Formula & Space group & Case & Method & Remark & Electron affinity [eV] \\
\hline
Cd4ZnS5 & Imm2 & (100) surface, 4.0 Å film & HSE & - & 3.41 \\
tetragonal Bi1 Ca2 F1 & P4/nmm & (0 0 1) surface plane, 8.8-Å-thick slab & optB88-vdW & - & 2.22 \\
ZnWN2 & P63/mmc & (11-20) surface, 4.3 Å film & r2SCAN+SOC & - & 3.89 \\
trigonal As2 Mg1 O6 & P-31m & (11-20) surface plane, 9.6-Å-thick slab & PBEsol+D3(BJ) & - & 5.32 \\
RhAsTe & P213 & (001) surface, 15.4 Å film & DFT-LDA & - & 4.99 \\
orthorhombic Ba1 S3 & Aea2 & (1 0 0) surface plane, 3.4-Å-thick slab & r²SCAN & - & 2.89 \\
orthorhombic S1 Se1 W1 & Pnnm & ultrathin sheet, 1 monolayer & sX-LDA & - & 3.94 \\
trigonal ordered Mg$_{0.5}$Cd$_{0.5}$S$_{0.5}$Se$_{0.5}$ & P3m1 & (11-20) surface plane, 4.2-Å-thick slab & DFT-LDA & - & 3.81 \\
orthorhombic Fe1 O3 Sr2 & Immm & (0 0 1) surface plane, 12.4-Å-thick slab & HISS & doubtful & 0.90 \\
monoclinic I6 Lu1 Sb1 & C2 & ultrathin sheet, number of layers: 2 & r2SCAN+D4 & - & 3.52 \\
tetragonal Nb1 O4 V1 & I4$_1$/a & (0 0 1) surface plane, 10.1-Å-thick slab & HISS & - & 3.73 \\
CuBiSeTe & R-3m & sheet, 1 layer & TM & - & 4.54 \\
Ge2SeTe & Pmc21 & sheet, 1 layer & r2SCAN+rVV10 & doubtful & 3.40 \\
monoclinic Al1 As1 Ca2 Ge1 & P2$_1$/m & (0 1 0) surface plane, 16.9-Å-thick slab & EV93 & - & 2.75 \\
In2HfSiO7 & Cm & (010) surface, 13.2 Å film & DFT-LDA & - & 4.62 \\
tetragonal Ge1 Pb4 Te5 & I4 & (1 0 0) surface plane, 15.0-Å-thick slab & vdW-DF2 & - & 4.05 \\
monoclinic Se5 Sn1 & C2/m & ultrathin sheet, number of layers: 4 & HSE12s & - & 5.21 \\
HfSSe & C2/m & sheet, 1 layer & r²SCAN & - & 5.10 \\
CsHS2O7 & P-1 & (010) surface, 7.6 Å film & GGA-PBEsol & - & 2.32 \\
CuGeAsSe & R3m & (11-20) surface, 7.9 Å film & r2SCAN+SOC & - & 4.76 \\
Ga3AlPSb3 & P3m1 & (11-20) surface, 10.5 Å film & r²SCAN & - & 3.88 \\
tetragonal Hg1 O2 Rb2 & I4/mmm & (1 1 0) surface plane, 5.8-Å-thick slab & r²SCAN & - & 1.20 \\
monoclinic Cd2 Rb2 S1 Se2 & C2/m & (1 1 0) surface plane, 8.1-Å-thick slab & HISS & - & 1.98 \\
PbO2 & C2/m & (001) surface, 8.4 Å film & optB86b-vdW & - & 7.38 \\
orthorhombic Ca2 O3 Zn1 & Cmc2$_1$ & (1 1 0) surface plane, 11.2-Å-thick slab & DFT-LDA & doubtful: the cells may differ in a second way, such as a distortion that only some of them made, so their differences needn't come from the stated change & 1.90 \\
orthorhombic Br1 Mn1 Sb1 Se2 & Pnma & (0 0 1) surface plane, 12.7-Å-thick slab & GGA-PBEsol & not the ground state & 4.26 \\
monoclinic Bi1 Cu1 Mn1 Se3 & P2$_1$/m & (0 1 0) surface plane, 3.9-Å-thick slab & HISS & not the ground state & 4.08 \\
NaZnAsO4 & I-4 & (100) surface, 7.7 Å film & GGA-PBEsol & - & 4.34 \\
orthorhombic Ba1 O3 Sn2 & Imma & (1 0 0) surface plane, 9.2-Å-thick slab & WC & - & 3.09 \\
orthorhombic Br1 F1 O1 Sn2 & Cmme & (1 1 0) surface plane, 5.1-Å-thick slab & r²SCAN & - & 2.51 \\
C1 Ge9 & - & thin film exposing the (010) face, ~8 Å thick, outermost Ge replaced by Si & DFT-LDA & - & 4.76 \\
monoclinic Si & P2$_1$/m & (0 1 0) surface plane, H-capped slab of thickness 9.6 Å & GGA-PBEsol & - & 3.33 \\